{"compound": "GaBNP", "space_group": "P3m1, No. 156", "system": "under 2 GPa pressure", "method": "r2SCAN meta-GGA", "wavenumber of the lowest-lying optical phonon at the Brillouin zone centre (negative if imaginary) [1/cm]": 170.6, "κl,avg (300 K) [W/(m K)]": 153.1, "lattice thermal conductivity perpendicular to the c axis at 300 K [W/(m K)]": 176.6, "lattice thermal conductivity κL along c at 300 K [W/(m K)]": 106.1, "average lattice thermal conductivity of the isotopically pure crystal at 300 K [W/(m K)]": 164.6}
{"compound": "Hg4RhNi", "space_group": "I4/mmm, No. 139", "method": "PET-OMat-S (machine-learned potential)", "arithmetic mean of the Voigt and Reuss shear moduli [GPa]": 35.96, "isotropic Young's modulus in the Voigt–Reuss–Hill (VRH) scheme [GPa]": 94.09, "maximum zone-centre vibrational frequency of the computational cell [1/cm]": 195.8, "Poisson's ratio (Hill)": 0.308, "isotropic aggregate VP [km/s]": 3.226, "polycrystalline transverse sound velocity [km/s]": 1.698}
{"compound": "Nb3Cu2Al", "space_group": "P4/mmm, No. 123", "method": "DFT-LDA", "volume per atom [Å^3/atom]": 14.7}
{"compound": "body-centered cubic Na", "system": "-0.75% biaxial strain parallel to (111)", "method": "rVV10", "ρλ perpendicular to the c-axis [10⁻¹⁶ Ω m²]": 13.45, "ρ0λ along c [10⁻¹⁶ Ω m²]": 13.47, "mean in-plane stress σ∥ (positive = tensile) [GPa]": -0.101}
{"compound": "LiZn2InSe4", "space_group": "I-42m", "method": "MACE-MPA-0 (machine-learned potential)", "elastic stiffness c44 [GPa]": 27.73, "Poisson's ratio (Hill)": 0.300, "isotropic aggregate VP [km/s]": 3.858, "polycrystalline transverse sound velocity [km/s]": 2.063, "Debye temperature from elastic constants [K]": 234.2}
{"compound": "NaLi2O3", "space_group": "R32, No. 155", "method": "r2SCAN+D3(BJ)-ATM", "low-frequency dielectric constant": 15.0}
{"compound": "SrMg2As2", "space_group": "P-3m1, No. 164", "system": "+3% [0001] uniaxial strain", "method": "PET-OMAD-S (machine-learned potential)", "elastic strain energy [meV per atom]": 4.805, "uniaxial stress (+ tensile, − compressive) [GPa]": 2.116}
{"compound": "NbMnIrNi", "space_group": "Pmmm, No. 47", "method": "DFT-LDA", "net magnetization [μB/atom]": 0.50}
{"compound": "LaMo2B2N", "space_group": "I4/mmm", "method": "DFT (PBEsol)", "E_form [eV atom⁻¹]": -0.57}
{"compound": "La2AgC", "space_group": "R-3m, No. 166", "method": "r2SCAN meta-GGA", "E_form [eV atom⁻¹]": -0.19}
{"compound": "YAlCl6", "space_group": "C2, No. 5", "method": "optB88-vdW", "remark": "without LO-TO splitting", "ω_max(Γ) [1/cm]": 359}
{"compound": "KLi2F3", "space_group": "I4/mmm", "method": "DFT (PBEsol)", "remark": "doubtful", "hole effective mass (harmonic mean over directions) [m₀]": 2.061}
{"compound": "LiTiRhPb", "space_group": "F-43m, No. 216", "method": "HSE06 hybrid DFT", "theoretical bandgap [eV]": 1.45}
{"compound": "HfPb2O6", "space_group": "P-31m, No. 162", "method": "DFT (PBEsol)", "E_form [eV atom⁻¹]": -1.66}
{"compound": "LiBeSb", "space_group": "F-43m, No. 216", "method": "r2SCAN meta-GGA", "theoretical density [g cm⁻³]": 4.164, "mean nearest-neighbour distance [angstrom]": 2.613, "unit-cell parameter a [angstrom]": 6.034, "average distance from the Be site to its 4 nearest neighbors [angstrom]": 2.613}
{"compound": "MoAs2", "space_group": "Cmc21, No. 36", "method": "r2SCAN meta-GGA", "B0 [GPa]": 152}
{"compound": "CuAuF4", "space_group": "C2/m, No. 12", "method": "r2SCAN+rVV10", "max. atomic spin moment ms [μB]": 0.686}
{"compound": "Ni2CuGa", "space_group": "P4/mmm, No. 123", "system": "shear strain of +4.5% between the [110] and [001] directions", "method": "OFR2", "mean density of states in a window of roughly ±0.2 eV centred on EF [states/eV per atom]": 0.333, "elastic strain energy [meV per atom]": 9.010, "shear stress σs [GPa]": 5.647}
{"compound": "AuAg3", "space_group": "I4/mmm, No. 139", "system": "-3% biaxial strain parallel to (001)", "method": "vdW-DF3-opt2", "mean density of states in a window of roughly ±0.2 eV centred on EF [states/eV per atom]": 0.258, "Fermi velocity averaged over the Fermi surface [10⁵ m/s]": 13.09, "elastic strain energy [meV per atom]": 11.40, "mean in-plane stress σ∥ (positive = tensile) [GPa]": -3.729}
{"compound": "ordered Sr0.5Ca0.5AuGa", "space_group": "P-3m1, No. 164", "method": "r2SCAN meta-GGA", "ρ0λ along c [10⁻¹⁶ Ω m²]": 23.88}
{"compound": "ScAsS2", "space_group": "P1, No. 1", "method": "PET-MAD-S 1.6+D3(BJ) (machine-learned potential)", "volume per atom [Å^3/atom]": 23.3}
{"compound": "Hf4CN2", "space_group": "I4/mmm", "method": "r2SCAN meta-GGA", "electrical resistivity at 300 K [μΩ cm]": 38.1}
{"compound": "Mg2PN3", "space_group": "Cmc21, No. 36", "method": "r2SCAN meta-GGA", "E_form [eV atom⁻¹]": -1.19}
{"compound": "MgThN2", "space_group": "Pmmn", "method": "r2SCAN meta-GGA", "E_form [eV atom⁻¹]": -1.42}
{"compound": "BiYF6", "space_group": "Fm-3m, No. 225", "method": "HSE06 hybrid DFT", "theoretical Eg^dir [eV]": 6.928}
{"compound": "MnRhPtAl", "space_group": "F-43m", "method": "r2SCAN-L", "net magnetization [μB/atom]": 1.20}
{"compound": "Ca2PdZn3", "space_group": "R-3m", "method": "MACE-MPA-0 (machine-learned potential)", "B0 [GPa]": 55}
{"compound": "ScAgSn", "space_group": "Amm2, No. 38", "method": "SOGGA", "E_form [eV atom⁻¹]": -0.52}
{"compound": "Ni2AuGa", "space_group": "Cmmm, No. 65", "method": "r2SCAN meta-GGA", "mean density of states in a window of roughly ±0.2 eV centred on EF [states/eV per atom]": 0.536, "Fermi velocity averaged over the Fermi surface [10⁵ m/s]": 4.235, "direction-averaged Drude plasma frequency [eV]": 4.929, "ρ0λ averaged over transport directions [10⁻¹⁶ Ω m²]": 10.09}
{"compound": "InAl2B2N5", "space_group": "Imm2, No. 44", "system": "+3% [001] uniaxial strain", "method": "DSH", "theoretical bandgap [eV]": 3.93}
{"compound": "WPd4", "space_group": "I4/m, No. 87", "method": "HISS", "theoretical bandgap [eV]": 0.00}
{"compound": "CsTlCu2Br3Cl", "space_group": "P1, No. 1", "system": "+1.2% biaxial strain parallel to (001)", "method": "r2SCAN meta-GGA", "volume per atom [Å^3/atom]": 34.4}